Calculated properties

The hydrogen-nitrogen pair (H_i–N_O) in hexagonal lanthanum oxide (charge -1, spin 1/2, on the O site with 6 La at a mean 2.73 Å, about C3v symmetry, nucleus: O with 4 La at 2.30 to 2.42 Å and 1 H at 2.64 Å, 2.64 Å from the atom with the most spin, mean of 3 alike) was studied in r2SCAN on HSE06 geometries (remark: this charge is never the stable one; in a test radical the isotropic part was over 25% off the all-electron value), where its ¹⁷O A_iso equals -4.93 MHz and its ¹⁷O anisotropic hfi parameter (A∥ − a)/2 equals -3.91 MHz.
gaseous n-C6H14 (name: hexane) was studied in binary-encounter-Bethe (BEB) theory on G0W0 levels//ωB97X-D3(BJ) (remark: not checked against measurements), where its total cross section for ionization by electron impact at 12 eV equals 0.104 Å², its total cross section for ionization by electron impact at 15 eV equals 1.84 Å², its total cross section for ionization by electron impact at 20 eV equals 5.96 Å², its total cross section for ionization by electron impact at 30 eV equals 12.1 Å², its total cross section for ionization by electron impact at 50 eV equals 16.9 Å² and its total cross section for ionization by electron impact at 70 eV equals 17.9 Å².
Within B2GP-PLYP-D3(BJ)//ωB97X-D3(BJ), the gas-phase ion-pair formation e⁻ + MnCp(CO)2(N2) → Mn(CO)2(N2)⁺ + Cp⁻ + e⁻ (remark: not checked against measurements) is found to have a thermodynamic energy threshold E_thr at 0 K of 9.91 eV.
Within optB88-vdW//rev-vdW-DF2, the reaction AlH(CH3)2* → AlH(CH3)* + CH3* on Al-terminated Al3Ti(110) precovered with 3.6 N(CH3)2 per nm² (1.4 nm² cell) (remark: this method puts whole depositions too far uphill; the layer rearranges into a higher form than its reference, and a lower one may exist; an adsorbed state may be short-lived; it may split as it lands) is found to have a reaction energy at infinite separation of the adsorbed species of -0.38 eV.